First-principles data

When TaMo5 [Cmmm] (+1% biaxial strain in the (001) plane) is calculated with PET-OMAD-S (machine-learned potential), the E_strain is 3.255 meV/atom and the mean in-plane stress σ_∥ (positive = tensile) is 3.284 GPa.
We ran MS2 on PbCdSnS3 [P3m1] (+0.75% biaxial strain in the (0001) plane) and found that its E_strain is 0.670 meV/atom and its mean in-plane stress σ_∥ (positive = tensile) is 0.697 GPa.
When Be1 H2 [I-42d] ([100] axis strained uniaxially by -1.2%) is calculated with r2SCAN meta-GGA, the E_strain is 0.307 meV/atom and the longitudinal stress in uniaxial tension (+) or compression (−) is -0.703 GPa.
We ran WC on In4P2AsSb [P3m1] (-3% biaxial strain in the (0001) plane, other dimensions held) and found that its E_strain is 24.88 meV/atom and its mean in-plane stress σ_∥ (positive = tensile) is -4.661 GPa.
When As1 Ba1 F1 [Cmcm] ((001)-plane biaxial strain: +1%) is calculated with HSE06 hybrid DFT, the E_strain is 1.521 meV/atom and the mean in-plane stress σ_∥ (positive = tensile) is 0.944 GPa.
We ran MACE-MPA-0+D3(BJ) (machine-learned potential) on Bi1 I2 O2 Y1 [P4mm] ((001)-plane biaxial strain: +1%) and found that its E_strain is 2.001 meV/atom and its mean in-plane stress σ_∥ (positive = tensile) is 1.315 GPa.
We ran GGA-PBEsol on C1 Si2 Sn1 [Fmm2] ((010)-plane biaxial strain: +1.5%) and found that its E_strain is 5.022 meV/atom and its mean in-plane stress σ_∥ (positive = tensile) is 2.948 GPa.
We ran CHGNet 0.3.0 (machine-learned potential) on La2 Ni1 P2 [I4/mmm] ((100)-plane biaxial strain: -1.5%) and found that its E_strain is 4.187 meV/atom and its mean in-plane stress σ_∥ (positive = tensile) is -1.738 GPa.
We ran OFR2 on Mg2ZnCdTe4 [Pm] (-2.4% biaxial strain in the (001) plane) and found that its E_strain is 8.195 meV/atom and its mean in-plane stress σ_∥ (positive = tensile) is -1.578 GPa.
When Ag2 Mg1 Se4 Sn1 [I-42m] ((100)-plane biaxial strain: +1%) is calculated with r2SCAN meta-GGA, the E_strain is 0.612 meV/atom and the mean in-plane stress σ_∥ (positive = tensile) is 0.358 GPa.
We ran WC on 4H-ZnS [P63mc] (-0.8% uniaxial strain along [0001]) and found that its E_strain is 0.549 meV/atom and its longitudinal stress in uniaxial tension (+) or compression (−) is -1.117 GPa.
We ran PET-OMAD-S (machine-learned potential) on rock salt ZrC ((110)-plane biaxial strain: +3%) and found that its E_strain is 32.56 meV/atom and its mean in-plane stress σ_∥ (positive = tensile) is 12.88 GPa.
We ran DFT-LDA on altaite (PbTe) ([110] axis strained uniaxially by +2.25%) and found that its E_strain is 2.582 meV/atom and its longitudinal stress in uniaxial tension (+) or compression (−) is 1.139 GPa.
When NaHS [I4/m] (+1.2% biaxial strain in the (001) plane) is calculated with SevenNet-0 (machine-learned potential), the E_strain is 0.601 meV/atom and the mean in-plane stress σ_∥ (positive = tensile) is 0.406 GPa.
When w-BN ([1-100] axis strained uniaxially by -2.4%) is calculated with r2SCAN meta-GGA, the E_strain is 10.83 meV/atom and the longitudinal stress in uniaxial tension (+) or compression (−) is -24.19 GPa.
We ran rVV10 on Mo1 S1 Te1 [Cm] ([010] axis strained uniaxially by +3%) and found that its E_strain is 7.875 meV/atom and its longitudinal stress in uniaxial tension (+) or compression (−) is 3.561 GPa.
We ran PBEsol+D3 on Ag1 Cu2 P1 S4 [Pmn2_1] ((001)-plane biaxial strain: +1.6%) and found that its E_strain is 4.326 meV/atom and its mean in-plane stress σ_∥ (positive = tensile) is 2.465 GPa.
When Ag3 Al1 Ga2 O6 [C2/m] ([001] axis strained uniaxially by -1%) is calculated with MS1, the E_strain is 0.917 meV/atom and the longitudinal stress in uniaxial tension (+) or compression (−) is -1.984 GPa.
We ran r2SCAN meta-GGA on Ge1 Si1 Sn3 [R3m] (+3.6% [1-100]/[0001] shear strain) and found that its E_strain is 3.518 meV/atom and its σ_shear is 1.052 GPa.
We ran GGA-PBEsol on Ge2 O7 Sc1 Y1 [C2] ((001)-plane biaxial strain: -0.8%) and found that its E_strain is 0.989 meV/atom and its mean in-plane stress σ_∥ (positive = tensile) is -1.530 GPa.
We ran Stillinger-Weber (force field) on Hg1 S3 Te1 Zn3 [R3m] ([1-100] axis strained uniaxially by -1.6%) and found that its E_strain is 1.425 meV/atom and its longitudinal stress in uniaxial tension (+) or compression (−) is -1.166 GPa.
When beta-cristobalite SiO2 [I-42d] ((100)-plane biaxial strain: +4.5%) is calculated with WC, the E_strain is 19.23 meV/atom and the mean in-plane stress σ_∥ (positive = tensile) is 4.629 GPa.
When Ga2S3 [Imm2] (+1% biaxial strain in the (001) plane) is calculated with r2SCAN meta-GGA, the E_strain is 0.949 meV/atom and the mean in-plane stress σ_∥ (positive = tensile) is 0.810 GPa.
When NaBaSF [P4/nmm] (+3.6% uniaxial strain along [001]) is calculated with TM, the E_strain is 3.324 meV/atom and the longitudinal stress in uniaxial tension (+) or compression (−) is 1.553 GPa.
When InGa3PSb3 [P3m1] (-1% uniaxial strain along [0001]) is calculated with GAM, the E_strain is 1.001 meV/atom and the longitudinal stress in uniaxial tension (+) or compression (−) is -0.940 GPa.
We ran GGA-PBEsol on zinc blende BeS [F-43m] ((111)-plane biaxial strain: +1%) and found that its E_strain is 1.773 meV/atom and its mean in-plane stress σ_∥ (positive = tensile) is 2.250 GPa.
We ran r2SCAN meta-GGA on O4 Sb1 Sc1 [Cmmm] ((010)-plane biaxial strain: -3%) and found that its E_strain is 44.50 meV/atom and its mean in-plane stress σ_∥ (positive = tensile) is -20.86 GPa.
We ran r2SCAN meta-GGA on PdF4 [Fdd2] (+1.6% biaxial strain in the (001) plane) and found that its E_strain is 1.904 meV/atom and its mean in-plane stress σ_∥ (positive = tensile) is 1.538 GPa.
When Ag5 Ba2 La1 S1 Se5 [Cm] ((010)-plane biaxial strain: -1%) is calculated with GGA-PBEsol, the E_strain is 1.393 meV/atom and the mean in-plane stress σ_∥ (positive = tensile) is -0.903 GPa.
We ran PET-OMat-S (machine-learned potential) on Mo1 Nb2 Zn1 [P4/mmm] (under uniaxial strain of -2.25% in the [110] direction, other dimensions fixed) and found that its E_strain is 7.453 meV/atom and its longitudinal stress in uniaxial tension (+) or compression (−) is -6.460 GPa.
When Au1 Cs1 F6 Rb1 [Cm] ((010)-plane biaxial strain: +3%) is calculated with GGA-PBEsol, the E_strain is 3.104 meV/atom and the mean in-plane stress σ_∥ (positive = tensile) is 0.807 GPa.
When wolframite InTaO4 [P2/c] (-1% uniaxial strain along [010]) is calculated with r2SCAN meta-GGA, the E_strain is 0.647 meV/atom and the longitudinal stress in uniaxial tension (+) or compression (−) is -1.716 GPa.